Simulation summary

Formula	Space group	Case	Functional	Remark	Surface formation energy [J/m^2]
BeZnTe2	I-42d	(110) surface plane, 8.3 Å film	HSE06	-	0.34
ThPo2Br2	C2/m	(001) surface plane, 13.5 Å film	BEEF-vdW	doubtful: it includes the strain energy of another functional's geometry	0.10
Ca4Rh2Zn3	C2/m	(100) surface plane, 14.5 Å film	PET-OMat-S (machine-learned potential)	-	0.41
Ca2AuGa	Fm-3m	(110) surface plane, 5.1 Å film	MACE-MPA-0 (machine-learned potential)	-	0.50
CsRb4Br5	I4/mmm	(110) surface, 3.5 Å film	r2SCAN+SOC	doubtful: it includes the strain energy of another functional's geometry	0.12
Zr2ZnN	Cmcm	(001) surface plane, 4.4 Å film	r2SCAN+SOC	doubtful: it includes the strain energy of another functional's geometry	1.67
Ba2AgO4	I4/mmm	(001) surface, 6.4 Å film	HSE06	doubtful: it includes the strain energy of another functional's geometry	0.44
ScCuSe2	C2/m	(001) surface plane, 11.7 Å film	BEEF-vdW	doubtful: it includes the strain energy of another functional's geometry	0.25